MS-B86bl run on orthorhombic Ag2SiSTe2 [Cmc2_1] finished: hole mass (harmonic mean over directions) = 0.685 m_e
PBEsol run on TaNb2WGa2 [P4mm], 1 + 1 superlattice finished: volume = 16.4 Å³/atom
PET-MAD-S 1.6 (machine-learned potential) run on monoclinic TiCu4GeSe3S3 [Cm], (1,1) superlattice finished: bulk modulus = 70 GPa
MACE-MPA-0 (machine-learned potential) run on monoclinic CoCr3NbTa [P2/c], (2,2) superlattice finished: shear modulus (Hill average) = 76.41 GPa, Young's modulus (Hill average) = 203.1 GPa, Poisson's ratio (Hill average) = 0.329, longitudinal speed of sound in a polycrystal = 5.499 km/s, transverse speed of sound in a polycrystal = 2.776 km/s, elastic Debye temperature = 387.8 K